DFT results

Mn1 Na2 S4 Sn1 (I-4, tetragonal), +1% biaxial strain parallel to (001) | PET-OMat-S (machine-learned potential) | highest Γ-point phonon frequency of the simulation cell: 348.1 1/cm | elastic strain energy: 0.394 meV per atom | mean biaxial stress (tension positive): 0.230 GPa
Hg4 Se5 Te1 Zn2 (Cm, monoclinic) | DFT-r2SCAN | highest Γ-point phonon frequency of the simulation cell: 210.3 1/cm
ideal beta-cristobalite germania | DFT-PBEsol | highest Γ-point phonon frequency of the simulation cell: 1082 1/cm
ZnCd3O2S2 (C2) | DFT-HSE06 | highest Γ-point phonon frequency of the simulation cell: 464.1 1/cm | mixing enthalpy with respect to I-42d Cd2OS and I-42d Zn2OS: 1.605 meV per atom
Br4 Cl1 I1 Zr2 (Pm, monoclinic) | HSE06+D3(BJ) | highest Γ-point phonon frequency of the simulation cell: 301.3 1/cm | mixing enthalpy with respect to Ama2 ZrIBr2 and Ama2 ZrClBr2: 2.941 meV per atom
Cd3 Mg1 S1 Se1 Te2 (Pm, monoclinic) | DFT-HSE06 | highest Γ-point phonon frequency of the simulation cell: 299.9 1/cm | mixing enthalpy with respect to Amm2 MgCd3Se2Te2 and Amm2 MgCd3S2Te2: 1.747 meV per atom
Cs2 I6 K1 La1 (Fm-3m, cubic) | PET-MAD-S 1.6+D3(BJ) (machine-learned potential) | highest Γ-point phonon frequency of the simulation cell: 159.5 1/cm
Al1 Gd1 Te2 (P1, triclinic) | DFT-PBEsol | highest Γ-point phonon frequency of the simulation cell: 296.0 1/cm | highest spin moment of any atom: 6.966 μB